Simulation summary

In3Au3CuPd2 in P-62m | DFT (r2SCAN) | states at the Fermi level per eV per atom of its element (Pd 4d) 0.20 | states at the Fermi level per eV per atom of its element (Cu 3d) 0.071 | states at the Fermi level per eV per atom of its element (Au 5d) 0.082 | states at the Fermi level per eV per atom of its element (In 5s) 0.088 | states at the Fermi level per eV per atom of its element (In 5p) 0.29
Ta2SrF11 in Ibam | DFT (r2SCAN) | states at the Fermi level per eV per atom of its element (Sr 4d) 0.004 | states at the Fermi level per eV per atom of its element (Ta 5d) 0.34 | states at the Fermi level per eV per atom of its element (F 2p) 0.016